Computed values

| Formula | Space group | Case | Theory | Remark | Result |
|---|---|---|---|---|---|
| Ge3 Hf1 P1 Rh6 | P6̄m2 | As incorporated on the Ge sublattice (As_Ge), 1 in 9 | DFT (PBEsol) | - | near-Fermi-level density of states (DOS, window half-width ≈ 0.4 eV) 0.474 states/eV per atom |
| InGa4AsSb4 | Cm | (010) surface, 4.3 Å film | HISS | doubtful: it includes the strain energy of another functional's geometry | γ_surf 0.45 J m⁻² |
| In1 Pd2 Rh1 Sn2 Y3 | Cm | neutral vacancy on the Pd sublattice (V_Pd), 27-atom cell | HISS | - | near-Fermi-level density of states (DOS, window half-width ≈ 0.4 eV) 0.387 states/eV per atom |
| Cu2 La1 O2 S1 Sb1 Se1 | Imm2 | - | hybrid DFT (HSE06) | - | cell volume per atom 16.7 Å^3/atom |